Simulation summary

Formula  Space group  System  Method  Remark  Result
La₂TaNbO₈  #5  (100) plane strained biaxially by -2.25%  DFT (PBEsol)  -  strain energy 9.881 meV atom⁻¹; average in-plane stress (tensile positive) -5.218 GPa
NiFe  #166  +1% strain along [0001], no Poisson relaxation  MACE-MPA-0 (machine-learned potential)  -  strain energy 1.250 meV atom⁻¹; applied uniaxial stress (σ > 0 for tension) 3.465 GPa
LiZnPO₄  #82  +2% strain along [001], no Poisson relaxation  PET-OMat-S (machine-learned potential)  -  strain energy 1.329 meV atom⁻¹; applied uniaxial stress (σ > 0 for tension) 1.739 GPa
cubic LaAlO₃  -  (111) plane strained biaxially by -1%  DFT (PBE)  -  strain energy 3.285 meV atom⁻¹; average in-plane stress (tensile positive) -4.597 GPa
NaAg4Br5  C2/m  +2.4% biaxial strain in the (001) plane  GFN1-xTB (tight binding)  -  strain energy 3.914 meV atom⁻¹; average in-plane stress (tensile positive) 1.057 GPa
Ga₄PAs₂Sb  #6  (001) plane strained biaxially by -1.2%  PET-MAD-S 1.6 (machine-learned potential)  -  strain energy 2.979 meV atom⁻¹; average in-plane stress (tensile positive) -1.715 GPa
TaCoW₂  #216  +3% equibiaxial strain in (001), other strain components zero  EAM (force field)  not the ground state  strain energy 38.03 meV atom⁻¹; average in-plane stress (tensile positive) 12.68 GPa
Pb₆S₃Se₂Te  #10  under uniaxial strain of -2% in the [100] direction  DFT (PBEsol)  -  strain energy 1.983 meV atom⁻¹; applied uniaxial stress (σ > 0 for tension) -1.105 GPa
Sc2InN3  C2/m  +0.8% biaxial strain in the (001) plane  PET-MAD-S 1.6 (machine-learned potential)  -  strain energy 1.754 meV atom⁻¹; average in-plane stress (tensile positive) 2.908 GPa
AgCuO  Cmcm  +3% biaxial strain in the (100) plane  PET-OMat-S (machine-learned potential)  -  strain energy 3.454 meV atom⁻¹; average in-plane stress (tensile positive) 1.069 GPa
CuGaS₂  #166  (0001) plane strained biaxially by +1.5%  SevenNet-l3i5 (machine-learned potential)  -  strain energy 3.253 meV atom⁻¹; average in-plane stress (tensile positive) 2.138 GPa
MgSiO₃  #161  +3% strain along [0001], no Poisson relaxation  MACE-MPA-0 (machine-learned potential)  -  strain energy 8.337 meV atom⁻¹; applied uniaxial stress (σ > 0 for tension) 9.955 GPa
Pb4SnS3Te2  I4mm  +2% uniaxial strain along [110]  PET-MAD-S 1.6 (machine-learned potential)  -  strain energy 3.591 meV atom⁻¹; applied uniaxial stress (σ > 0 for tension) 1.894 GPa
Ga4AsPSb2  P-4m2  +3.38% shear strain between [110] and [001]  DFT (PBE)  -  strain energy 3.796 meV atom⁻¹; shearing stress 1.393 GPa
Ge₈Si₇C  #8  under uniaxial strain of -1.6% in the [001] direction  PET-OMat-S (machine-learned potential)  -  strain energy 2.325 meV atom⁻¹; applied uniaxial stress (σ > 0 for tension) -2.224 GPa
wurtzite AlN  #186  (0001) plane strained biaxially by +1.5%  PBE+D3(BJ)  -  strain energy 6.430 meV atom⁻¹; average in-plane stress (tensile positive) 6.446 GPa